crystal  symmetry  method  cell parameter a [Å]  cell length b [Å]  unit cell dimension c [Å]  calculated density [g/cm3]  mean nearest-neighbor separation [Å]  interaxial angle β in the conventional cell [deg]
Zr$_{4}$NiS$_{8}$  C2/m  DFT (PBEsol)  11.34  7.141  8.356  4.530  2.450  132.6